First-principles data

(10-10) face of α-quartz SiO2 carrying 7.6 vicinal silanol groups per nm², etch step (*O)3Si(OH) + HF(g) + NH3(g) → (*O)3SiF + H2O(g) + NH3(g) (HF replacing OH, with NH3 as the proton's relay), cell area 1.31 nm² / r²SCAN+rVV10 (remark: the saddle covers only a later part of the step; charges from the smooth valence density) / Bader effective charge of the reacting Si atom at the reaction's saddle point 3.27 e / Bader effective charge of the reacting O atom at the reaction's saddle point -1.36 e / Bader effective charge of the reacting F atom at the reaction's saddle point -0.86 e / Bader effective charge of the reacting N atom at the reaction's saddle point -1.26 e